DFT-r2SCAN gives C<sub>N</sub>–Si<sub>B</sub> in h-BN (at the measured lattice, charge 0) a Bader charge of B (one atom 3.5 Å from the defect's centre) of 2.22 e and a Bader charge of N (one atom 3.7 Å from the defect's centre) of -2.22 e.